Simulation summary

According to r2SCAN+rVV10, the reaction P-O + CH3OH → P-OCH3 + H-O of one molecule with one P-O bond in borophosphosilicate glass (BPSG) with 3 B and 2 P atoms per 14 Si atoms (Si28B6P4O75 cell) (in the reaction product of one representative 1.57 Å bond between the attacked P, bound to 4 O, and the leaving O, bridging 1 P and 1 Si at 163°) (remark: the glass is a bond-switching model) has an internuclear distance r between the attacked phosphorus and the leaving oxygen of 3.44 angstrom, a distance between the attacked P and the O of the molecule of 1.57 angstrom, a distance d(O–H) between the molecule's O and the H being transferred of 2.87 angstrom and a distance d(O–H) between the leaving and transferred atoms of 0.97 angstrom.